{"compound": "O–H bond scission in adsorbed OH on Mo(110) with an O precoverage of 8.0 × 10^14 cm⁻²", "system": "1.12 nm² of surface per periodic cell", "method": "RPBE//rev-vdW-DF2", "remark": "the layer rearranges into a higher form than its reference, and a lower one may exist", "energy barrier for the surface reaction from the adsorbed initial state [eV]": 1.18, "Ea,rev (from separately adsorbed products) [eV]": 1.74, "TS energy shift, covered minus clean surface, gas-referenced [eV]": 0.84}
{"compound": "dissociation of adsorbed C₂H₆ into adsorbed C₂H₅ and H on Ru(10-11)", "method": "r2SCAN+rVV10//rev-vdW-DF2", "remark": "the same calculation in rev-vdW-DF2 missed its lab check", "energy barrier for the surface reaction from the adsorbed initial state [eV]": 0.50, "apparent activation energy relative to the gas-phase reactant [eV]": 0.02}
{"compound": "the reaction CNC(CH2)NC* → CH2CNC* + CN* on Rh(111)", "method": "r2SCAN+rVV10//rev-vdW-DF2", "remark": "the same calculation in rev-vdW-DF2 missed its lab check; the slab's lower magnetic state isn't used", "energy barrier for the surface reaction from the adsorbed initial state [eV]": 1.08}
{"compound": "reaction HCl* → Cl* + H* on Si-terminated CoSi2(111) precovered with 2.0 Co(Cp) per nm²", "system": "1.49 nm² of surface per periodic cell", "method": "optB88-vdW//rev-vdW-DF2", "remark": "the same calculation in rev-vdW-DF2 missed its lab check on clean surfaces' barriers; the barrier may be too low, as DFT didn't follow the whole path", "energy barrier for the surface reaction from the adsorbed initial state [eV]": 0.04, "Ea,rev (from separately adsorbed products) [eV]": 1.08}
{"compound": "cyclo[CH(SiH₂)CHCHCHCH]* → cyclo[CH(SiH)CHCHCHCH]* + H* on Ru/Si-terminated CsCl-type RuSi(110)", "method": "rev-vdW-DF2", "remark": "this method missed its lab check", "energy barrier for the surface reaction from the adsorbed initial state [eV]": 0.50}
{"compound": "reaction Mo(cyclo[CCHCHCHCHCH])(C6H6)* → Mo(C6H6)* + cyclo[CCHCHCHCHCH]* on Si-terminated hexagonal MoSi2(10-11)", "method": "optB88-vdW//rev-vdW-DF2", "remark": "the same calculation in rev-vdW-DF2 missed its lab check", "energy barrier for the surface reaction from the adsorbed initial state [eV]": 0.03}
{"compound": "formation of cyclo[C(CHCH₃)CHCHCHCH]* and H* from adsorbed C5H4Et on Co(0001)", "method": "optB88-vdW//rev-vdW-DF2", "remark": "the same calculation in rev-vdW-DF2 missed its lab check", "energy barrier for the surface reaction from the adsorbed initial state [eV]": 0.52}
{"compound": "the reaction CH3O* → CH3* + O* on W(110)", "method": "r2SCAN+rVV10//rev-vdW-DF2", "remark": "the same calculation in rev-vdW-DF2 missed its lab check", "energy barrier for the surface reaction from the adsorbed initial state [eV]": 1.24}
{"compound": "reaction NiCp2* → Ni(cyclo[CCHCHCHCH])(Cp)* + H* on Ni(111)", "method": "RPBE//rev-vdW-DF2", "energy barrier for the surface reaction from the adsorbed initial state [eV]": 1.05, "apparent activation energy relative to the gas-phase reactant [eV]": 1.10}
{"compound": "CH₃C(CH₂)C(CH₂)CH₂ transfer from adsorbed Ru(CH₃C(CH₂)C(CH₂)CH₂)(CO)₃ to the Al-terminated RuAl(100) surface to leave adsorbed Ru(CO)₃", "method": "rev-vdW-DF2", "remark": "this method missed its lab check", "energy barrier for the surface reaction from the adsorbed initial state [eV]": 0.01}
{"compound": "Mo(NH₂)(HF)F₅* dissociation to Mo(NH₂)F₅* + HF* on β-Mo₂N(001) (Mo/N termination)", "method": "RPBE//rev-vdW-DF2", "energy barrier for the surface reaction from the adsorbed initial state [eV]": 0.11}
{"compound": "CH₂CCH* → CH₂C* + CH* on Al/Sc-terminated Al₃Sc(111)", "method": "RPBE//rev-vdW-DF2", "energy barrier for the surface reaction from the adsorbed initial state [eV]": 1.00}